Simulation summary

crystal  system  theory  remark  ΔEB(Zn 1s, initial state) with respect to the pristine-film Zn average [eV]  initial-state Zn 1s core-level shift (CLS) from the same atom's binding energy in the pristine structure [eV]
amorphous In-Zn-O with In:Zn = 1:3  Zn atom (bonded to 3 O; to 4 O without the defect; 2.63 Å from the defect) at an O vacancy (charge +2; the missing O was bonded to 4 Zn; nearest metals Zn at 2.4 Å, Zn at 2.5 Å, Zn at 2.6 Å, Zn at 2.6 Å and Zn at 3.3 Å)  r²SCAN  not checked against measurements; a learned potential made the glass; includes a lasting rearrangement of the glass; without the cell's charged background, about 0.2 eV higher per unit of positive charge; with the core hole its sign may differ  0.50  0.57
amorphous InGaZnO_x (In/Ga/Zn molar ratio 1/2/1)  Zn atom (bonded to 5 O; to 4 O without the defect; 2.26 Å from the defect) at interstitial H (charge -1; as a hydroxyl; nearest metals Zn at 2.3 Å, Ga at 2.4 Å, Zn at 2.9 Å, In at 2.9 Å and Ga at 3.0 Å)  r²SCAN  not checked against measurements; a learned potential made the glass; metals trap two of the electrons, and in HSE06 such forms are almost never as stable as charge +1; includes a lasting rearrangement of the glass; without the cell's charged background, about 0.2 eV higher per unit of positive charge; with the core hole its sign may differ  0.01  -0.15
low-density amorphous InGaZnO₄ (5.53 g/cm³)  Zn atom (bonded to 4 O; 3.74 Å from the defect) at an O vacancy holding two H (charge +2; as one H on metal and a hydroxyl; the missing O was bonded to 2 In and 1 Zn; nearest metals In at 2.1 Å, In at 2.1 Å, Zn at 2.6 Å, Zn at 3.6 Å and Zn at 3.6 Å)  r²SCAN  not checked against measurements; a learned potential made the glass; without the cell's charged background, about 0.2 eV higher per unit of positive charge; with the core hole its sign may differ  0.31  0.02
amorphous Ga-Zn-O with Ga:Zn = 1:1  Zn atom (bonded to 4 O; to 5 O without the defect; 2.61 Å from the defect) at interstitial H (charge -1; as a hydroxyl; nearest metals Ga at 2.2 Å, Ga at 2.4 Å, Zn at 2.4 Å, Zn at 2.6 Å and Zn at 2.7 Å)  r²SCAN  not checked against measurements; a learned potential made the glass; metals trap two of the electrons, and in HSE06 such forms are almost never as stable as charge +1; includes a lasting rearrangement of the glass; without the cell's charged background, about 0.2 eV higher per unit of positive charge; with the core hole its sign may differ  0.15  -0.07
amorphous InGaZnO_x (In/Ga/Zn molar ratio 1/1/2)  Zn atom (bonded to 4 O; 3.61 Å from the defect) at interstitial H (charge -1; as a hydroxyl; nearest metals Zn at 2.4 Å, Zn at 2.4 Å, Zn at 2.5 Å, Ga at 2.8 Å and In at 3.0 Å)  r²SCAN  not checked against measurements; a learned potential made the glass; it may ionize in a larger cell; metals trap two of the electrons, and in HSE06 such forms are almost never as stable as charge +1; without the cell's charged background, about 0.2 eV higher per unit of positive charge; with the core hole its sign may differ  -0.50  0.10
amorphous InGaZnO_x (In/Ga/Zn molar ratio 5/1/6)  Zn atom (bonded to 4 O; 2.91 Å from the defect) at interstitial H (charge -1; as H on metal; nearest metals In at 1.9 Å, In at 2.0 Å, In at 2.2 Å, Zn at 2.9 Å and In at 3.5 Å)  r²SCAN  not checked against measurements; a learned potential made the glass; usually not the lowest form at this charge; includes a lasting rearrangement of the glass; without the cell's charged background, about 0.2 eV higher per unit of positive charge; with the core hole its sign may differ  -0.38  0.15
amorphous InGaZnO_x (In/Ga/Zn molar ratio 4/2/3)  Zn atom (bonded to 5 O; to 4 O without the defect; 3.36 Å from the defect) at an O vacancy holding one H (charge +1; as H on metal; the missing O was bonded to 1 In, 1 Ga and 2 Zn; nearest metals Zn at 1.8 Å, Zn at 2.1 Å, In at 2.5 Å, Ga at 2.9 Å and Zn at 3.4 Å)  r²SCAN  not checked against measurements; a learned potential made the glass; without the cell's charged background, about 0.2 eV higher per unit of positive charge; with the core hole its sign may differ  0.22  -0.17
amorphous InGaZnO_x (In/Ga/Zn molar ratio 2/1/1)  Zn atom (bonded to 5 O; 3.48 Å from the defect) at an O vacancy holding one H (charge -1; as H on metal; the missing O was bonded to 1 In, 1 Ga and 1 Zn; nearest metals Zn at 1.9 Å, In at 2.2 Å, Ga at 2.4 Å, Ga at 3.0 Å and Ga at 3.4 Å)  r²SCAN  not checked against measurements; a learned potential made the glass; metals trap two of the electrons, and in HSE06 such forms are almost never as stable as charge +1; includes a lasting rearrangement of the glass; without the cell's charged background, about 0.2 eV higher per unit of positive charge; with the core hole its sign may differ  -0.23  -0.25